Calculated properties

crystal  symmetry  case  functional  excess energy per unit surface area vs. the bulk and free H₂ molecules [J m-2]
(0 0 1) Si surface  -  H-passivated thin film, t = 10.9 Å  PBEsol  0.491
(101̄0) rhombohedral ordered Si₀.₅Ge₀.₅ surface  R3̄m, no. 166  H-passivated thin film, t = 5.7 Å  MACE-MPA-0 (machine-learned potential)  0.312
(0 1 0) orthorhombic ordered Sn₀.₂₅Si₀.₂₅Ge₀.₅ surface  Fmm2, no. 42  H-passivated thin film, t = 9.9 Å  PBEsol  0.459
(1 0 0) tetragonal Ge₅Sn surface  I4̄m2, no. 119  H-passivated thin film, t = 6.2 Å  MACE-MPA-0 (machine-learned potential)  0.354